Computed values

Q: What does r2SCAN give for neutral V_Si (site 1 of 2) in BaSrMg2Si2 (P4mm, #99) (24-site supercell)?
A: The average outward displacement of the defect's nearest neighbors is 0.018 angstrom and the maximum displacement of a host atom from its unrelaxed position is 0.143 angstrom.

Task: estimate the LDA result for Co_Pd in MnFe3PdNi (Pm, #6) (1/6 substitution).
Answer: density of electronic states g(E) within roughly 0.4 eV on either side of the Fermi level 1.269 states/eV per atom and DOS spin polarization near E_F -27.88 %

Q: What does r2SCAN give for CuGa2PSeS (C2221, #20)?
A: The E_form is -0.60 eV atom⁻¹.

Task: estimate the HSE06 result for La_Y in YScCu2O2Se2 (P4mm, #99) (1/4 substitution).
Answer: substitutional energy 0.19 eV